Crystal & Symmetry & Case & Theory & Result \\
\hline
defect chalcopyrite mercury selenogallate & - & - & r2SCAN+rVV10 & formation energy -0.60 eV/atom \\
Ti-Rh compound TiRh2 & Pnma & wavelength: 633, thickness: 10 & r2SCAN, from the optical spectrum & Drude plasma frequency 2.37 eV \\